## IrNi3Ge2Si2 (Pm)
r²SCAN results
N(E) within ~0.2 eV of EF: 0.264 states/eV per atom

## Sr2TiIrO6 (P4/mmm)
GGA-PBEsol results
N(E) within ~0.2 eV of EF: 0.374 states/eV per atom

## Ge2Sn (I-4m2)
rVV10 results
N(E) within ~0.2 eV of EF: 0.108 states/eV per atom

## Ni4AuCuSn2 (Amm2), +0.5% uniaxial strain along [100]
GGA-PBEsol results
N(E) within ~0.2 eV of EF: 0.585 states/eV per atom
E_strained − E_unstrained: 0.127 meV atom⁻¹
uniaxial stress (tension positive): 0.644 GPa

## Re3B (Cmcm), +2% uniaxial strain along [100]
r²SCAN results
N(E) within ~0.2 eV of EF: 0.553 states/eV per atom
E_strained − E_unstrained: 6.602 meV atom⁻¹
uniaxial stress (tension positive): 8.159 GPa

## WReTe4 (P-6m2)
LDA results
N(E) within ~0.2 eV of EF: 0.591 states/eV per atom

## PbHf3C3Sn (P3m1), P = 6 GPa
GGA-PBE results
N(E) within ~0.2 eV of EF: 0.214 states/eV per atom

## LiAuCuIn (F-43m)
GGA-PBEsol results
N(E) within ~0.2 eV of EF: 0.258 states/eV per atom
mean Fermi velocity ⟨vF⟩: 12.33 10⁵ m/s